r2SCAN meta-GGA gives CrLiCs2H6 (space group P-3m1) a Vzz at the Cs nucleus of 6.11 ×10²¹ V/m², a ηQ(Cs) of 0.00, a Cs quadrupolar coupling constant CQ (absolute value) of 0.507 MHz, a Cs NQR frequency ν_NQR (highest line) of 0.109 MHz, a Vzz at the Li nucleus of -0.148 ×10²¹ V/m² and a ηQ(Li) of 0.00.
r2SCAN+rVV10 predicts that SnRbICl2 (space group P2_1/m) has a Vzz at the Rb nucleus of 1.18 ×10²¹ V/m², a ηQ(Rb) of 0.50, a Rb quadrupolar coupling constant CQ (absolute value) of 3.82 MHz, a Rb NQR frequency ν_NQR (highest line) of 1.99 MHz, a Vzz at the Sn nucleus of -15.2 ×10²¹ V/m² and a ηQ(Sn) of 0.14.
r2SCAN meta-GGA gives divanadium carbide (space group P-3m1) a Vzz at the V nucleus of -1.46 ×10²¹ V/m², a ηQ(V) of 0.00, a V quadrupolar coupling constant CQ (absolute value) of 1.84 MHz, a V NQR frequency ν_NQR (highest line) of 0.395 MHz and a Vzz at the C nucleus of 0.02 ×10²¹ V/m².
r2SCAN meta-GGA gives GaCoLa3 (space group C2/m) a Vzz at the Co nucleus of -11.5 ×10²¹ V/m², a ηQ(Co) of 0.53, a Co quadrupolar coupling constant CQ (absolute value) of 117 MHz, a Co NQR frequency ν_NQR (highest line) of 24.4 MHz, a Vzz at the Ga nucleus of -3.90 ×10²¹ V/m² and a ηQ(Ga) of 0.65.
r2SCAN meta-GGA gives KZn2(BO3)Br2 (space group R32) a Vzz at the K nucleus of 0.52 ×10²¹ V/m², a ηQ(K) of 0.00, a K quadrupolar coupling constant CQ (absolute value) of 0.757 MHz, a K NQR frequency ν_NQR (highest line) of 0.378 MHz, a Vzz at the Zn nucleus of 1.68 ×10²¹ V/m² and a ηQ(Zn) of 0.00.
r2SCAN meta-GGA gives AlPd4Hf3 (space group P4/mmm) a Vzz at the Pd nucleus of 4.13 ×10²¹ V/m², a ηQ(Pd) of 0.46, a Pd quadrupolar coupling constant CQ (absolute value) of 65.9 MHz, a Pd NQR frequency ν_NQR (highest line) of 19.0 MHz, a Vzz at the Al nucleus of 1.58 ×10²¹ V/m² and a ηQ(Al) of 0.00.
r2SCAN meta-GGA gives IrScAcO6 (space group P312) a Vzz at the Sc nucleus of 1.49 ×10²¹ V/m², a ηQ(Sc) of 0.04, a Sc quadrupolar coupling constant CQ (absolute value) of 7.95 MHz, a Sc NQR frequency ν_NQR (highest line) of 1.70 MHz, a Vzz at the Ac nucleus of -21.3 ×10²¹ V/m² and a ηQ(Ac) of 0.01.
r2SCAN meta-GGA gives Hf4SiN3 (space group P6_3/mmc) a Vzz at the Si nucleus of -6.54 ×10²¹ V/m² and a ηQ(Si) of 0.00.